Simulation summary

Compound & Space group & Theory & Result \\
\hline
C$_2$H$_5$N$_5$ & P3$_1$, No. 144 & r2SCAN+SOC & valence-band spin splitting 1 meV; spin splitting Δ$_{CB}$ 0.00 meV \\
AlTlBr$_4$ & P2/c, No. 13 & r2SCAN+SOC & valence-band spin splitting 0.00 meV; valence-band spin-splitting strength α$_v$ 0.00 eV Å; spin splitting Δ$_{CB}$ 0.00 meV; conduction band spin splitting parameter α$_c$ 0.00 eV Å \\
AlGaZnO$_4$ & Imma, No. 74 & r2SCAN+SOC & valence-band spin splitting 0.00 meV; valence-band spin-splitting strength α$_v$ 0.00 eV Å; spin splitting Δ$_{CB}$ 0.00 meV; conduction band spin splitting parameter α$_c$ 0.00 eV Å \\
Cd$_2$SbCl & I-42d, No. 122 & r2SCAN+SOC & valence-band spin splitting 58 meV; spin splitting Δ$_{CB}$ 0.00 meV; conduction band spin splitting parameter α$_c$ 0.10 eV Å \\
BiLaNa$_2$O$_4$ & P2/m, No. 10 & r2SCAN+SOC & valence-band spin splitting 0.00 meV; valence-band spin-splitting strength α$_v$ 0.00 eV Å; spin splitting Δ$_{CB}$ 0.00 meV; conduction band spin splitting parameter α$_c$ 0.00 eV Å \\
CaSr$_3$Br$_6$Cl$_2$ & C2/m, No. 12 & r2SCAN+SOC & valence-band spin splitting 0.00 meV; valence-band spin-splitting strength α$_v$ 0.00 eV Å; spin splitting Δ$_{CB}$ 0.00 meV; conduction band spin splitting parameter α$_c$ 0.00 eV Å \\
CeNCl & P4/nmm, No. 129 & r2SCAN+SOC & valence-band spin splitting 0.00 meV; valence-band spin-splitting strength α$_v$ 0.00 eV Å; spin splitting Δ$_{CB}$ 0.00 meV; conduction band spin splitting parameter α$_c$ 0.00 eV Å \\
C30H38O6 & P-1 & r2SCAN+SOC & valence-band spin splitting 0.00 meV; valence-band spin-splitting strength α$_v$ 0.00 eV Å; spin splitting Δ$_{CB}$ 0.00 meV; conduction band spin splitting parameter α$_c$ 0.00 eV Å \\
RbIn4I5 & I4/m & r2SCAN+SOC & valence-band spin splitting 0.00 meV; valence-band spin-splitting strength α$_v$ 0.00 eV Å; spin splitting Δ$_{CB}$ 0.00 meV; conduction band spin splitting parameter α$_c$ 0.00 eV Å \\
CaPaTaS6 & P-31c & r2SCAN+SOC & valence-band spin splitting 0.00 meV; valence-band spin-splitting strength α$_v$ 0.00 eV Å; spin splitting Δ$_{CB}$ 0.00 meV; conduction band spin splitting parameter α$_c$ 0.00 eV Å \\
PdC$_{10}$N$_2$H$_8$Cl$_4$ & P-1, No. 2 & r2SCAN+SOC & valence-band spin splitting 0.00 meV; valence-band spin-splitting strength α$_v$ 0.00 eV Å; spin splitting Δ$_{CB}$ 0.00 meV; conduction band spin splitting parameter α$_c$ 0.00 eV Å \\
C3H10Br3HgN & P21/c & r2SCAN+SOC & valence-band spin splitting 0.00 meV; valence-band spin-splitting strength α$_v$ 0.00 eV Å; spin splitting Δ$_{CB}$ 0.00 meV; conduction band spin splitting parameter α$_c$ 0.00 eV Å \\
pyrochlore Bi2Sn2O7 & Fd-3m & r2SCAN+SOC & valence-band spin splitting 0.00 meV; valence-band spin-splitting strength α$_v$ 0.00 eV Å; spin splitting Δ$_{CB}$ 0.00 meV; conduction band spin splitting parameter α$_c$ 0.00 eV Å \\
NaBiGeS3 & P21/m & r2SCAN+SOC & valence-band spin splitting 0.00 meV; valence-band spin-splitting strength α$_v$ 0.00 eV Å; spin splitting Δ$_{CB}$ 0.00 meV; conduction band spin splitting parameter α$_c$ 0.00 eV Å \\
Hf3Pd4Bi4 & I-42m & r2SCAN+SOC & valence-band spin splitting 30 meV; valence-band spin-splitting strength α$_v$ 0.54 eV Å; spin splitting Δ$_{CB}$ 11 meV; conduction band spin splitting parameter α$_c$ 0.54 eV Å \\
C$_4$H$_4$CdN$_6$S$_4$ & C2/c, No. 15 & r2SCAN+SOC & valence-band spin splitting 0.00 meV; valence-band spin-splitting strength α$_v$ 0.00 eV Å; spin splitting Δ$_{CB}$ 0.00 meV; conduction band spin splitting parameter α$_c$ 0.00 eV Å \\
Y$_{12}$Si$_5$S$_{28}$ & P1, No. 1 & r2SCAN+SOC & valence-band spin splitting 5 meV; valence-band spin-splitting strength α$_v$ 0.06 eV Å; spin splitting Δ$_{CB}$ 0.00 meV \\
Ta$_2$Mg$_3$CaN$_6$ & C2/m, No. 12 & r2SCAN+SOC & valence-band spin splitting 0.00 meV; valence-band spin-splitting strength α$_v$ 0.00 eV Å; spin splitting Δ$_{CB}$ 0.00 meV; conduction band spin splitting parameter α$_c$ 0.00 eV Å \\
RbTl$_3$Se$_2$O$_8$ & P-3m1, No. 164 & r2SCAN+SOC & valence-band spin splitting 0.00 meV; valence-band spin-splitting strength α$_v$ 0.00 eV Å; spin splitting Δ$_{CB}$ 0.00 meV; conduction band spin splitting parameter α$_c$ 0.00 eV Å \\
Na3Zn2SbO6 & C2/m & r2SCAN+SOC & valence-band spin splitting 0.00 meV; valence-band spin-splitting strength α$_v$ 0.00 eV Å; spin splitting Δ$_{CB}$ 0.00 meV; conduction band spin splitting parameter α$_c$ 0.00 eV Å \\
URbO$_3$Cl & P2$_1$/m, No. 11 & r2SCAN+SOC & valence-band spin splitting 0.00 meV; valence-band spin-splitting strength α$_v$ 0.00 eV Å; spin splitting Δ$_{CB}$ 0.00 meV; conduction band spin splitting parameter α$_c$ 0.00 eV Å \\
ordered In$_{0.5}$Ga$_{0.5}$I & R-3m, No. 166 & r2SCAN+SOC & valence-band spin splitting 0.00 meV; valence-band spin-splitting strength α$_v$ 0.00 eV Å; spin splitting Δ$_{CB}$ 0.00 meV; conduction band spin splitting parameter α$_c$ 0.00 eV Å \\
W$_2$AgYO$_8$ & P1, No. 1 & r2SCAN+SOC & valence-band spin splitting 61 meV; valence-band spin-splitting strength α$_v$ 0.19 eV Å; spin splitting Δ$_{CB}$ 23 meV \\
AgNaSiF$_6$ & P312, No. 149 & r2SCAN+SOC & valence-band spin splitting 0.00 meV; spin splitting Δ$_{CB}$ 0.00 meV \\